Computed values

| Crystal | Space group | Theory | Remark | Result |
|---|---|---|---|---|
| Na3AcPu2S6 (sodium actinium plutonium sulfide) | C2/m | r²SCAN | - | computed band gap with spin-orbit coupling 0.77 eV |
| half-Heusler HfNiPb | - | HSE | - | computed band gap with spin-orbit coupling 0.27 eV |
| PbDyCuSe3 (lead dysprosium copper selenide) | Pnma | HSE | 4f levels left out | computed band gap with spin-orbit coupling 1.68 eV; computed least direct gap with spin-orbit coupling 1.88 eV |
| PbTmInCl6 (lead thulium indium chloride) | P-31c | HSE | 4f levels left out | computed band gap with spin-orbit coupling 3.61 eV; computed least direct gap with spin-orbit coupling 3.67 eV |
| PtSi3P2 | P1 | GW (G0W0@r²SCAN) | - | computed band gap with spin-orbit coupling 0.97 eV |
| RbIrF5 (rubidium iridium fluoride) | C2/c | r²SCAN | - | computed band gap with spin-orbit coupling 0.84 eV |
| Na3IrCl7 (sodium iridium chloride) | Cm | r²SCAN+rVV10 | - | computed band gap with spin-orbit coupling 0.43 eV |
| Na3NdBi2S6 (sodium neodymium bismuth sulfide) | C2/m | r²SCAN | 4f levels left out | computed band gap with spin-orbit coupling 1.90 eV; computed least direct gap with spin-orbit coupling 2.05 eV |
| LiCm2IrO6 | P2_1/c | r²SCAN | - | computed band gap with spin-orbit coupling 0.13 eV |
| Fr2Pd3NpS6 (francium palladium neptunium sulfide) | Fmmm | r²SCAN+rVV10 | - | computed band gap with spin-orbit coupling 0.83 eV |
| PbErCuS3 (lead erbium copper sulfide) | Cmcm | HSE | 4f levels left out | computed band gap with spin-orbit coupling 2.05 eV; computed least direct gap with spin-orbit coupling 2.39 eV |
| Ga2TeSeS | Cc | HSE | - | computed band gap with spin-orbit coupling 2.20 eV; computed least direct gap with spin-orbit coupling 2.22 eV |